Calculations on the aqueous species Zn(C₂H₂N₃)(H₂O)₅⁺ (octahedral, singlet, ligand bound by 1 ring N; ligand, in any protonation state: 1,2,3-triazole) with ωB97M-V/SMD//B3LYP-D4 with no outer waters yield an IAO partial charge of Zn of 1.56 e, an intrinsic atomic orbital charge on the 1,2,3-triazole ligand of -0.77 e, an IAO charge per coordinated H2O (avg.) of 0.04 e and a q_IAO(most positive H) of 0.437 e. With ωB97M-V/SMD//B3LYP-D4 with no outer waters, we obtain for aqueous [Zn(S2O3)(H2O)5] (octahedral, singlet, ligand bound by 1 S; ligand, in any protonation state: thiosulfate) an IAO partial charge of Zn of 1.51 e, an intrinsic atomic orbital (IAO) charge of the S₂O₃ ligand of -1.65 e, an IAO charge per coordinated H2O (avg.) of 0.03 e and a q_IAO(most positive H) of 0.431 e. Calculations on aqueous [Zn(C2H4NO2)(H2O)4]⁺ (octahedral, singlet, ligand bound by 1 O on N and 1 carbonyl O, protonated at amide N; ligand, in any protonation state: acetohydroxamate) with ωB97M-V/SMD//B3LYP-D4 with no outer waters yield an IAO partial charge of Zn of 1.56 e, an intrinsic atomic orbital charge on the acetohydroxamate ligand of -0.80 e, an IAO charge per coordinated H2O (avg.) of 0.06 e and a q_IAO(most positive H) of 0.434 e. With ωB97M-V/SMD//B3LYP-D4 with no outer waters, we obtain for [Zn(NO₃)(OH)(H₂O)₃](aq) (distorted octahedral, singlet, ligand bound by 2 O; ligand, in any protonation state: nitrate) an IAO partial charge of Zn of 1.55 e, an intrinsic atomic orbital (IAO) charge of the NO₃ ligand of -0.89 e, an IAO charge per coordinated H2O (avg.) of 0.06 e, a partial charge on the hydroxide ligand from intrinsic atomic orbital analysis of -0.84 e and a q_IAO(most positive H) of 0.435 e. Calculations on the aqueous species Zn(C₂HO₄)(H₂O)₄⁺ (octahedral, singlet, ligand bound by 2 carboxyl O, protonated at carboxyl O; ligand, in any protonation state: oxalate) with ωB97M-V/SMD//B3LYP-D4 with no outer waters yield an IAO partial charge of Zn of 1.58 e, an intrinsic atomic orbital charge on the oxalate ligand of -0.86 e, an IAO charge per coordinated H2O (avg.) of 0.07 e and a q_IAO(most positive H) of 0.443 e. With ωB97M-V/SMD//B3LYP-D4 with no outer waters, we obtain for the aqueous species Zn(H₂PO₂)(H₂O)₅⁺ (octahedral, singlet, ligand bound by 1 O; ligand, in any protonation state: hypophosphite) an IAO partial charge of Zn of 1.57 e, an intrinsic atomic orbital (IAO) charge of the H₂PO₂ ligand of -0.80 e, an IAO charge per coordinated H2O (avg.) of 0.05 e and a q_IAO(most positive H) of 0.434 e. With ωB97M-V/SMD//B3LYP-D4 with no outer waters, we obtain for the aqueous species Zn(C₅H₈NO₂)(H₂O)₄⁺ (octahedral, singlet, ligand bound by 1 amine N and 1 carboxyl O; ligand, in any protonation state: L-prolinate) an IAO partial charge of Zn of 1.55 e, an intrinsic atomic orbital charge on the L-prolinate ligand of -0.81 e, an IAO charge per coordinated H2O (avg.) of 0.06 e and a q_IAO(most positive H) of 0.432 e. Calculations on the aqueous species Zn(C₃H₄N₂)(OH)(H₂O)₃⁺ (trigonal bipyramidal, singlet, ligand bound by 1 ring N, protonated at ring N; ligand, in any protonation state: pyrazole) with ωB97M-V/SMD//B3LYP-D4 with no outer waters yield an IAO partial charge of Zn of 1.54 e, an intrinsic atomic orbital charge on the pyrazole ligand of 0.10 e, a partial charge on the hydroxide ligand from intrinsic atomic orbital analysis of -0.83 e, an IAO charge per coordinated H2O (avg.) of 0.06 e and a q_IAO(most positive H) of 0.438 e. Calculations on [Zn(C₆H₆O₇)(H₂O)₃](aq) (octahedral, singlet, ligand bound by 1 alcohol OH and 2 carboxyl O, protonated at carboxyl O and coordinated alcohol O; ligand, in any protonation state: citrate) with ωB97M-V/SMD//B3LYP-D4 with no outer waters yield an IAO partial charge of Zn of 1.57 e, an intrinsic atomic orbital charge on the citrate ligand of -1.77 e, an IAO charge per coordinated H2O (avg.) of 0.07 e and a q_IAO(most positive H) of 0.436 e.